Within HSE06 hybrid DFT, Nd1 O4 V1 (P21/c) (temperature: 300) is found to have a lattice thermal conductivity along c at 300 K by the Boltzmann equation in HSE06 of 2.24 W/(m K).